formula & space group & system & theory & result \\
\hline
ZrSc$_{2}$Y & R$\bar{3}$m & - & r2SCAN & calculated band gap 0.00 eV \\
RuMo$_{4}$Si$_{3}$ & I4/mcm & (211) slab & r2SCAN & surface energy 2.41 J/m2 \\
Cu$_{8}$Ba$_{3}$TlTe$_{2}$Se$_{6}$ & P4/mmm & - & r2SCAN & density 6.81 g/cm³; energy above competing phases 55 meV/atom; cohesive energy 3.74 eV/atom; states at Fermi level 0.54 per eV per atom \\
ZnAg$_{2}$SiTe$_{4}$ & I$\bar{4}$ & temperature: 600, bands: hse06, carriers: holes, doping: 19 & strained cells' levels (r2SCAN, without spin-orbit coupling) & holes' deformation potential 2.6 eV \\
Al$_{4}$Ba$_{3}$O$_{9}$ & P$\bar{1}$ & - & r2SCAN & bulk modulus 84 GPa \\
Au & Fm-3m & - & r2SCAN & net magnetic moment 0.00 μB/atom \\
Pb2SnGeTe4 & Cm & - & r2SCAN+rVV10 & volume 31.9 Å³/atom \\
PbIn$_{3}$Ni$_{4}$Zr$_{4}$Li$_{3}$ & R3m & temperature: 300, bands: hse06, carriers: electrons, doping: 19 & perturbation theory (r2SCAN) & electronic permittivity, as AMSET was given it 22.8 \\